Mo in Im-3m, no. 229, W_Mo-N_i pair, supercell of 108 sites, pair distance 3.93 Å, 1 shared host neighbour, N with 6 neighbouring Mo by r²SCAN → change in relaxation volume upon pair formation 0.0 Å^3, maximum host-atom displacement 0.36 angstrom, QTAIM atomic charge q(W) -0.17 e, nearest W–Mo separation 2.61 angstrom, W off-site displacement 0.06 angstrom, QTAIM atomic charge q(N) -1.51 e
Rh in Fm-3m, no. 225, Ti_Rh-O_i pair, supercell of 108 sites, pair distance 4.18 Å, 1 shared host neighbour, O with 4 neighbouring Rh by r²SCAN → change in relaxation volume upon pair formation -0.3 Å^3, maximum host-atom displacement 0.28 angstrom, QTAIM atomic charge q(Ti) 1.53 e, nearest Ti–Rh separation 2.53 angstrom, Ti off-site displacement 0.05 angstrom, QTAIM atomic charge q(O) -0.85 e
Ru in P63/mmc, B-O pair (interstitial B and interstitial O), 96-site supercell, 4.14 Å apart, sharing no host neighbours, B beside 6 Ru, O beside 4 Ru by r²SCAN → change in relaxation volume upon pair formation -0.1 Å^3, maximum host-atom displacement 0.39 angstrom, QTAIM atomic charge q(B) -0.05 e, nearest B–Ru separation 2.01 angstrom, QTAIM atomic charge q(O) -0.96 e, nearest O–Ru separation 1.88 angstrom